Calculations on the reaction O-H* + GeCl4 + MeNH2 → O-GeCl3* + MeNH2·HCl (first ligand exchange) on α-cristobalite SiO2(101) with a single-silanol density of 4.9 nm⁻² (periodic cell with a 1.63 nm² cross section) with HSE06-D3(BJ)//r²SCAN+rVV10 with a CCSD(T) cluster correction (remark: r2SCAN+rVV10 missed its lab check on barriers) yield an E(TS) − E(adsorbed reactants) of 0.49 eV, a transition state energy ETS referenced to the non-interacting reactants of -0.92 eV, a reverse barrier from the adsorbed products of 0.99 eV and an overall barrier for reaction and desorption, taken as the largest uphill energy difference from any earlier to any later state of 1.44 eV.
With RPBE//r²SCAN+rVV10, we obtain for the reaction O-H* + O-SiH2(NEt2)* → (O)2SiH2* + HNEt2 (later ligand exchange; following O-H* + SiH2(NEt2)2 → O-SiH2(NEt2)* + HNEt2; the grafted Si is bonded to one O of the surface) on OH/H-terminated Si(100)-(2×1) (one of each per dimer, all OH on the same side of the dimer row) (periodic cell with a 1.18 nm² cross section) (remark: r2SCAN+rVV10 missed its lab check on barriers; may be largely strain) an activation energy of 0.85 eV and a reverse barrier from the adsorbed products of 1.14 eV.
With RPBE//r²SCAN+rVV10, we obtain for the etch step Br2(g) → Br (on a further H) + Br (on the site's own Ge and its neighbour Ge), with the surface's Ge-Ge (the named bond) and Ge-H parted, which frees HBr (the first reaction of Br2 near the Ge-Ge dimer bond of (*Ge)2(*GeH)GeBr) on Ge(100)-(2×1), with one H on each dimer atom (1.28 nm² cell) (remark: r2SCAN+rVV10 missed its lab check on barriers; another bond may react more easily) an E(TS) − E(adsorbed reactants) of 0.51 eV, a transition state energy ETS referenced to the free reactants of 0.48 eV and an Ea (reverse) of 1.10 eV.